formula, symmetry, theory, compression modulus [GPa]
CCrMoSi2Y2, "Cm, No. 8", PET-OMat-S (machine-learned potential), 136